Simulation summary

Crystal & Space group & Case & Functional & Remark & Result \\
\hline
monoclinic GeSi$_{3}$Ti$_{2}$ & P2/c & - & DFT-PBEsol & - & density of electronic states g(E) within roughly 0.4 eV on either side of the Fermi level 0.361 states/eV per atom \\
NbW2MoS8 & Pmm2 & +2% biaxial strain in the (010) plane & SCAN & - & density of electronic states g(E) within roughly 0.4 eV on either side of the Fermi level 0.210 states/eV per atom \\
monoclinic Ni$_{3}$PtSi$_{4}$ & Pm & under biaxial strain of -2.4% in the (001) plane, other dimensions fixed & PW91 & doubtful: the average over energy may be far from the value at the Fermi level itself, and can even change the other way & density of electronic states g(E) within roughly 0.4 eV on either side of the Fermi level 0.268 states/eV per atom \\
HfZrNb2O8 & Pmm2 & - & AM05 & doubtful: the average over energy may be far from the value at the Fermi level itself, and can even change the other way & density of electronic states g(E) within roughly 0.4 eV on either side of the Fermi level 0.512 states/eV per atom \\
tetragonal AuLiSb & P4/nmm & - & DFT (LDA) & - & density of electronic states g(E) within roughly 0.4 eV on either side of the Fermi level 0.455 states/eV per atom; ΔE relative to the F$\bar{4}$3m configuration 130.1 meV per atom \\
hexagonal Ta5Si3 & P63/mcm & - & DFT-PBEsol & - & density of electronic states g(E) within roughly 0.4 eV on either side of the Fermi level 0.614 states/eV per atom \\
trigonal N$_{8}$Nb$_{5}$Ta$_{3}$ & P3m1 & +1.5% strain applied along the [0001] axis & DFT-PBE & - & density of electronic states g(E) within roughly 0.4 eV on either side of the Fermi level 0.094 states/eV per atom \\
monoclinic Mo$_{3}$Te$_{8}$Zr & Pm & +2.4% strain applied along the [001] axis & DFT-PBE & - & density of electronic states g(E) within roughly 0.4 eV on either side of the Fermi level 0.538 states/eV per atom \\
orthorhombic LiO$_{5}$TiW & Amm2 & +1.5% strain applied along the [001] axis & DFT-PBE & doubtful & density of electronic states g(E) within roughly 0.4 eV on either side of the Fermi level 0.295 states/eV per atom \\
monoclinic Mo$_{2}$S$_{7}$SeV$_{2}$ & Pm & -3% strain applied along the [001] axis & PBE+D3(BJ) & - & density of electronic states g(E) within roughly 0.4 eV on either side of the Fermi level 0.316 states/eV per atom; spin polarization around the Fermi energy -22.82 %; largest local spin magnetic moment μ$_{spin}$ 0.638 μ_B; strain energy 3.853 meV per atom; uniaxial stress (tension positive) -2.259 GPa \\
monoclinic C$_{3}$MoTa$_{2}$ & C2/m & -0.75% strain applied along the [001] axis & DFT-PBEsol & - & density of electronic states g(E) within roughly 0.4 eV on either side of the Fermi level 0.394 states/eV per atom; strain energy 0.910 meV per atom; uniaxial stress (tension positive) -3.625 GPa \\
trigonal CGe$_{5}$Si$_{3}$Ta$_{3}$ & P3m1 & - & DFT (LDA) & - & density of electronic states g(E) within roughly 0.4 eV on either side of the Fermi level 0.676 states/eV per atom \\